{"compound": "Ag4Al", "space_group": "I4/m", "system": "(110) face, 9.0 Å thick", "method": "PBEsol", "surface energy [J/m²]": 1.3}
{"compound": "YAgSnTe3", "space_group": "P21/m", "system": "(010) face, 8.5 Å thick", "method": "r²SCAN+SOC", "remark": "doubtful: it includes the strain energy of another functional's geometry", "surface energy [J/m²]": 0.3}
{"compound": "SrScSb", "space_group": "P4/nmm", "system": "(100) face, 9.0 Å thick", "method": "r2SCAN", "surface energy [J/m²]": 0.8}
{"compound": "clinopyroxene CaZnGe2O6", "space_group": "C2/c", "system": "(001) face, 5.2 Å thick", "method": "r2SCAN", "surface energy [J/m²]": 1.0}
{"compound": "BaPdCuSb2", "space_group": "P4/nmm", "system": "(100) surface, 4.7 Å film", "method": "HSE06", "remark": "doubtful: it includes the strain energy of another functional's geometry", "surface energy [J/m²]": 0.6}
{"compound": "MgGa2SiAs4", "space_group": "I-42m", "system": "(100) face, 8.7 Å thick", "method": "r2SCAN", "surface energy [J/m²]": 1.3}
{"compound": "Y6MnAs2", "space_group": "P-62m", "system": "(10-10) surface, 6.7 Å film", "method": "r2SCAN", "surface energy [J/m²]": 0.9}
{"compound": "Sr2MgSn", "space_group": "Fm-3m", "system": "(110) surface, 8.5 Å film", "method": "LDA", "remark": "doubtful: it includes the strain energy of another functional's geometry", "surface energy [J/m²]": 0.6}
{"compound": "Pd4Bi3", "space_group": "I4/mmm", "system": "(101) surface, 7.0 Å film", "method": "MACE-MPA-0 (machine-learned potential)", "surface energy [J/m²]": 0.8}
{"compound": "MgCuP", "space_group": "P63mc", "system": "(10-10) face, 6.8 Å thick", "method": "LDA", "remark": "doubtful: it includes the strain energy of another functional's geometry", "surface energy [J/m²]": 1.4}
{"compound": "MnFe3CoNi", "space_group": "P4mm", "system": "(110) surface, 5.2 Å film", "method": "MEAM (force field)", "surface energy [J/m²]": 2.1}
{"compound": "NiAl4", "space_group": "I4/mmm", "system": "(110) surface, 7.8 Å film", "method": "LDA", "surface energy [J/m²]": 1.5}
{"compound": "ScV2", "space_group": "I4/mmm", "system": "(110) surface, 6.7 Å film", "method": "LDA", "remark": "doubtful: it includes the strain energy of another functional's geometry", "surface energy [J/m²]": 2.2}
{"compound": "CsLaTe2", "space_group": "R-3m", "system": "(11-20) face, 14.1 Å thick", "method": "PBEsol", "surface energy [J/m²]": 0.4}
{"compound": "Sr2ZnWO6", "space_group": "I4/m", "system": "(100) face, 5.5 Å thick", "method": "LDA", "remark": "doubtful: it includes the strain energy of another functional's geometry", "surface energy [J/m²]": 1.3}
{"compound": "LiSbS", "space_group": "P21/m", "system": "(010) face, 15.2 Å thick", "method": "HSE06", "remark": "doubtful: the cells may differ in a second way, such as a distortion that only some of them made, so their differences needn't come from the stated change", "surface energy [J/m²]": 0.5}